Simulation summary

Formula & Symmetry & Functional & Band gap of the bands used, in HSE06 with spin-orbit coupling [eV] \\
\hline
Cs$_4$P$_2$Se$_9$ & C2/c, No. 15 & r²SCAN's bands fitted to HSE06's (with spin-orbit coupling) & 2.42 \\
Bi$_2$CaSe$_4$ & R$\bar{3}$m, No. 166 & r²SCAN's bands fitted to HSE06's (with spin-orbit coupling) & 0.58 \\
wurtzite zinc telluride & P6$_3$mc, No. 186 & r²SCAN's bands fitted to HSE06's (with spin-orbit coupling) & 1.87 \\
ordered ZnGeSb$_{0.5}$As$_{1.5}$ & C2, No. 5 & r²SCAN's bands fitted to HSE06's (with spin-orbit coupling) & 0.68 \\
Cd2Sn2AsP3 & C2 & r²SCAN's bands fitted to HSE06's (with spin-orbit coupling) & 0.99 \\
HgCd7Te8 & F-43m & r²SCAN's bands fitted to HSE06's (with spin-orbit coupling) & 1.00 \\
zinc gallate spinel & - & r²SCAN's bands fitted to HSE06's (with spin-orbit coupling) & 4.40 \\
Zn3InAlO6 & R3m & r²SCAN's bands fitted to HSE06's (with spin-orbit coupling) & 3.09 \\